With LC-ωPBE-D3(BJ)/SMD//B3LYP-D4 with no outer waters and a literature proton hydration energy, we obtain for the ionization equilibrium [Ni(C3H3O4)(H2O)4]⁺ ⇌ H⁺ + [Ni(C3H2O4)(H2O)4] in aqueous media (ligand, in any protonation state: malonate) (remark: the same calculation in ωB97M-V/SMD missed its lab check; the method's mean absolute error on like measurements is 4.1 log units) a pKa value at 25 °C of 2.0. Calculations on the acid dissociation [Sc(OH)3(H2O)3] ⇌ [Sc(OH)4(H2O)2]⁻ + H⁺ in water with ωB97M-V/C-PCM//B3LYP-D4 with no outer waters and a literature proton hydration energy (remark: the same calculation in ωB97M-V/SMD missed its lab check) yield a pKa value at 25 °C of 11.9. With LC-ωPBE-D3(BJ)/SMD//B3LYP-D4 with no outer waters and a literature proton hydration energy, we obtain for the reaction [Ni(C2H8N2)(H2O)4]²⁺ ⇌ [Ni(C2H8N2)(OH)(H2O)3]⁺ + H⁺ in aqueous solution (ligand, in any protonation state: ethylenediamine) (remark: the same calculation in ωB97M-V/SMD missed its lab check; the method's mean absolute error on like measurements is 4.1 log units) a pKa value at 25 °C of 14.2. Calculations on the ionization equilibrium [Al(C2O4)(H2O)4]⁺ ⇌ H⁺ + [Al(C2O4)(OH)(H2O)3] in aqueous media (ligand, in any protonation state: oxalate) with ωB97M-V/SMD//B3LYP-D4 with 12 explicit outer waters (remark: this method missed its lab check; the method's mean absolute error on like measurements is 1.6 log units) yield a pKa value at 25 °C of 7.8 and a ΔG° of reaction at 25 °C of 44.5 kJ/mol. Calculations on the aqueous equilibrium [FeCl3(H2O)3] ⇌ [FeCl3(OH)]⁻ + 2 H2O + H⁺ with PBE0-D3(BJ)/SMD//B3LYP-D4 with no outer waters and a literature proton hydration energy (remark: the same calculation in ωB97M-V/SMD missed its lab check; the method's mean absolute error on like measurements is 4.1 log units) yield a pKa value at 25 °C of -1.5. With ωB97M-V/C-PCM//B3LYP-D4 with no outer waters and a literature proton hydration energy, we obtain for the formation of neutral [Hf(OH)4(H2O)2] plus H2O and H⁺ from the [Hf(OH)3(H2O)4]⁺ cation in water (remark: the same calculation in ωB97M-V/SMD missed its lab check) a pKa value at 25 °C of -1.6. With ωB97M-V/C-PCM//B3LYP-D4 with no outer waters and a literature proton hydration energy, we obtain for the acid dissociation [WO(OH)3(H2O)2] ⇌ [WO(OH)4(H2O)]⁻ + H⁺ in water (remark: the same calculation in ωB97M-V/SMD missed its lab check) a pKa value at 25 °C of 1.6. Calculations on the formation of neutral [VO(O2)(OH)(H2O)2] plus H2O and H⁺ from the [VO(O2)(H2O)4]⁺ cation in water (ligand, in any protonation state: peroxide) with ωB97M-V/SMD//B3LYP-D4 with 12 explicit outer waters (remark: this method missed its lab check; the method's mean absolute error on like measurements is 1.6 log units) yield a pKa value at 25 °C of 3.3 and a ΔG° of reaction at 25 °C of 19.0 kJ/mol. Calculations on H⁺ dissociation from C2H6NO2⁺ (the conjugate acid of C2H5NO2) in aqueous medium (ligand, in any protonation state: acetohydroxamate) with r2SCAN-D4/SMD//B3LYP-D4 with 12 explicit outer waters (remark: the method's mean absolute error on like measurements is 2.0 log units) yield a pKa value at 25 °C of 0.2. Calculations on the formation of neutral [MoO2(OH)2(H2O)] plus H2O and H⁺ from the [MoO2(OH)(H2O)3]⁺ cation in water with DLPNO-CCSD(T)/CBS//B3LYP-D4 plus ωB97M-V/SMD solvation with no outer waters and a literature proton hydration energy (remark: the same calculation in ωB97M-V/SMD missed its lab check; the method's mean absolute error on like measurements is 4.4 log units) yield a pKa value at 25 °C of -3.1. With ωB97M-V/SMD//B3LYP-D4 with 12 explicit outer waters, we obtain for the aqueous equilibrium [Co(C2H3N3)(H2O)5]²⁺ ⇌ [Co(C2H2N3)(H2O)5]⁺ + H⁺ (ligand, in any protonation state: 1,2,4-triazole) (remark: this method missed its lab check; the method's mean absolute error on like measurements is 1.6 log units) a pKa value at 25 °C of 6.5 and a ΔG° of reaction at 25 °C of 37.3 kJ/mol. Calculations on the formation of neutral [Cu(C5H7O2)(OH)(H2O)2] plus H2O and H⁺ from the [Cu(C5H7O2)(H2O)4]⁺ cation in water (ligand, in any protonation state: acetylacetonate) with ωB97M-V/C-PCM//B3LYP-D4 with no outer waters and a literature proton hydration energy (remark: the same calculation in ωB97M-V/SMD missed its lab check) yield a pKa value at 25 °C of 8.0. With PBE0-D3(BJ)/SMD//B3LYP-D4 with 12 explicit outer waters, we obtain for the formation of [VO3Cl]²⁻(aq) and H⁺(aq) from [VO2Cl(OH)]⁻(aq) (remark: the same calculation in ωB97M-V/SMD missed its lab check; the method's mean absolute error on like measurements is 2.2 log units) a pKa value at 25 °C of 6.3. With LC-ωPBE-D3(BJ)/SMD//B3LYP-D4 with no outer waters and a literature proton hydration energy, we obtain for the aqueous equilibrium [Mn(OH)2(H2O)3] ⇌ [Mn(OH)3(H2O)]⁻ + H2O + H⁺ (remark: the same calculation in ωB97M-V/SMD missed its lab check; the method's mean absolute error on like measurements is 4.1 log units) a pKa value at 25 °C of 13.5. Calculations on the acid dissociation [Si(C2H3O2)2(OH)2(H2O)] ⇌ [Si(C2H3O2)2(OH)3]⁻ + H⁺ in water (ligand, in any protonation state: acetate) with PBE0-D3(BJ)/SMD//B3LYP-D4 with 12 explicit outer waters (remark: the same calculation in ωB97M-V/SMD missed its lab check; the method's mean absolute error on like measurements is 2.2 log units) yield a pKa value at 25 °C of -3.3. Calculations on the formation of [Co(OH)4]²⁻(aq) and H⁺(aq) from [Co(OH)3(H2O)]⁻(aq) with r2SCAN-D4/SMD//B3LYP-D4 with no outer waters and a literature proton hydration energy (remark: the same calculation in ωB97M-V/SMD missed its lab check; the method's mean absolute error on like measurements is 4.0 log units) yield a pKa value at 25 °C of 18.0. With r2SCAN-D4/SMD//B3LYP-D4 with no outer waters and a literature proton hydration energy, we obtain for the ionic dissociation of C3H7NO2 in liquid H2O yielding C3H6NO2⁻ + H⁺ (ligand, in any protonation state: L-alaninate) (remark: the same calculation in ωB97M-V/SMD missed its lab check; the method's mean absolute error on like measurements is 3.4 log units) a pKa value at 25 °C of 11.8. Calculations on the acid dissociation [WOF4(H2O)] ⇌ [WOF4(OH)]⁻ + H⁺ in water with r2SCAN-D4/SMD//B3LYP-D4 with 12 explicit outer waters (remark: the same calculation in ωB97M-V/SMD missed its lab check; the method's mean absolute error on like measurements is 2.6 log units) yield a pKa value at 25 °C of -4.0. Calculations on the aqueous equilibrium [Co(NH3)5(H2O)]³⁺ ⇌ [Co(NH3)5(OH)]²⁺ + H⁺ with ωB97M-V/SMD//B3LYP-D4 with 12 explicit outer waters plus a DLPNO-CCSD(T) correction found without them (remark: the same calculation in ωB97M-V/SMD missed its lab check; the method's mean absolute error on like measurements is 1.9 log units) yield a pKa value at 25 °C of 2.6. Calculations on the aqueous equilibrium [Cu(C2H5O7P2)(H2O)4]⁻ ⇌ [Cu(C2H5O7P2)(OH)(H2O)2]²⁻ + H2O + H⁺ (ligand, in any protonation state: 1-hydroxyethane-1,1-diphosphonate) with ωB97M-V/SMD//B3LYP-D4 with 12 explicit outer waters (remark: this method missed its lab check; the method's mean absolute error on like measurements is 1.6 log units) yield a pKa value at 25 °C of 7.3 and a ΔG° of reaction at 25 °C of 41.7 kJ/mol. Calculations on the aqueous-phase deprotonation [In(NH3)3(H2O)3]³⁺ → [In(NH3)3(OH)(H2O)2]²⁺ + H⁺ with PBE0-D3(BJ)/SMD//B3LYP-D4 with no outer waters and a literature proton hydration energy (remark: the same calculation in ωB97M-V/SMD missed its lab check; the method's mean absolute error on like measurements is 4.1 log units) yield a pKa value at 25 °C of 3.8. With ωB97M-V/SMD//B3LYP-D4 with 12 explicit outer waters, we obtain for the aqueous equilibrium [TaCl2(OH)4]⁻ ⇌ [TaOCl2(OH)3]²⁻ + H⁺ (remark: this method missed its lab check; the method's mean absolute error on like measurements is 1.6 log units) a pKa value at 25 °C of 2.3 and a ΔG° of reaction at 25 °C of 12.9 kJ/mol. Calculations on the reaction [MoO2(H3SiO4)(OH)(H2O)2] ⇌ [MoO3(H3SiO4)]⁻ + 2 H2O + H⁺ in aqueous solution (ligand, in any protonation state: silicate) with ωB97M-V/SMD//B3LYP-D4 with 12 explicit outer waters plus a DLPNO-CCSD(T) correction found without them (remark: the same calculation in ωB97M-V/SMD missed its lab check; the method's mean absolute error on like measurements is 1.9 log units) yield a pKa value at 25 °C of 2.2. With PBE0-D3(BJ)/SMD//B3LYP-D4 with no outer waters and a literature proton hydration energy, we obtain for the formation of neutral [Cu(C2H3N3)(OH)] plus H2O and H⁺ from the [Cu(C2H3N3)(H2O)2]⁺ cation in water (ligand, in any protonation state: 1,2,4-triazole) (remark: the same calculation in ωB97M-V/SMD missed its lab check; the method's mean absolute error on like measurements is 4.1 log units) a pKa value at 25 °C of 7.7. Calculations on the aqueous equilibrium [BaCl(H2O)7]⁺ + H2O ⇌ [BaCl(OH)(H2O)7] + H⁺ with ωB97M-V/SMD//B3LYP-D4 with no outer waters and a literature proton hydration energy (remark: this method missed its lab check; the method's mean absolute error on like measurements is 4.1 log units) yield a pKa value at 25 °C of 16.0 and a ΔG° of reaction at 25 °C of 91.2 kJ/mol. With ωB97M-V/SMD//B3LYP-D4 with no outer waters and a literature proton hydration energy, we obtain for the aqueous equilibrium [Ce(H2O)9]⁴⁺ ⇌ [Ce(OH)(H2O)7]³⁺ + H2O + H⁺ (remark: this method missed its lab check; the method's mean absolute error on like measurements is 4.1 log units) a pKa value at 25 °C of -11.8 and a ΔG° of reaction at 25 °C of -67.3 kJ/mol. With r2SCAN-D4/SMD//B3LYP-D4 with no outer waters and a literature proton hydration energy, we obtain for the reaction [Ce(OH)(H2O)7]²⁺ ⇌ [Ce(OH)2(H2O)5]⁺ + H2O + H⁺ in aqueous solution (remark: the same calculation in ωB97M-V/SMD missed its lab check; the method's mean absolute error on like measurements is 4.0 log units; Ce's f orbital was held fixed, which can move it by several kJ/mol) a pKa value at 25 °C of 9.7. Calculations on H⁺ dissociation from C3H4NS⁺ (the conjugate acid of C3H3NS) in aqueous medium (ligand, in any protonation state: thiazole) with DLPNO-CCSD(T)/CBS//B3LYP-D4 plus ωB97M-V/SMD solvation with no outer waters and a literature proton hydration energy (remark: the same calculation in ωB97M-V/SMD missed its lab check; the method's mean absolute error on like measurements is 3.2 log units) yield a pKa value at 25 °C of -0.5. With LC-ωPBE-D3(BJ)/SMD//B3LYP-D4 with no outer waters and a literature proton hydration energy, we obtain for the aqueous equilibrium [CrO2Cl(OH)] ⇌ [CrO3Cl]⁻ + H⁺ (remark: the same calculation in ωB97M-V/SMD missed its lab check; the method's mean absolute error on like measurements is 4.1 log units) a pKa value at 25 °C of -7.3. With r2SCAN-D4/SMD//B3LYP-D4 with 12 explicit outer waters, we obtain for the acid dissociation [Ge(C6H4O2)(OH)2(H2O)] ⇌ [Ge(C6H4O2)(OH)3]⁻ + H⁺ in water (ligand, in any protonation state: catecholate) (remark: the same calculation in ωB97M-V/SMD missed its lab check; the method's mean absolute error on like measurements is 2.6 log units) a pKa value at 25 °C of 1.2. Calculations on the reaction [Ga(C3H3O4)(H2O)5]²⁺ ⇌ [Ga(C3H2O4)(H2O)4]⁺ + H2O + H⁺ in aqueous solution (ligand, in any protonation state: malonate) with ωB97M-V/C-PCM//B3LYP-D4 with no outer waters and a literature proton hydration energy (remark: the same calculation in ωB97M-V/SMD missed its lab check) yield a pKa value at 25 °C of -6.2. With ωB97M-V/C-PCM//B3LYP-D4 with no outer waters and a literature proton hydration energy, we obtain for the aqueous-phase deprotonation [Y(H2O)8]³⁺ → [Y(OH)(H2O)7]²⁺ + H⁺ (remark: the same calculation in ωB97M-V/SMD missed its lab check) a pKa value at 25 °C of 2.5.